Calculated properties

We ran PBEsol at r²SCAN's lattice on the tin-carbon pair (Sn$_\text{Si}$–C$_\text{i}$) in diamond cubic Si (space group Fd$\bar{3}$m) (charge 0, Cs symmetry, local vibrational mode: the 3rd highest of 3, mostly of atoms other than the defect's C) and found that its harmonic wavenumber for a supercell of 64 lattice sites with single-k-point sampling is 527 1/cm.
We ran rev-vdW-DF2 on the band of the O-H stretch of OH bonded to Hf (the 2nd highest in wavenumber of 3 such; one mode per cell) at the reacting site before the step Hf-O-H* + ZrCl4 → Hf-O-ZrCl3* + HCl (earlier: HfCl4 binds at O-H and loses Cl as HCl, then H2O replaces the grafted group's Cl with OH, releasing HCl (three times)) on α-cristobalite SiO$_{2}$(101) with a single-silanol density of 4.9 nm⁻² (computational cell 1.6 nm² in area) (remark: such values missed their lab check in r2SCAN+rVV10) and found that its harmonic normal-mode frequency is 3728 1/cm.